compound & space group & system & functional & E$_{vac}$ − E$_F$ [eV] \\
\hline
Ag$_7$In$_3$ (1 1 0) & C2/m, No. 12 & thickness t = 8.1 Å & BEEF-vdW & 4.38 \\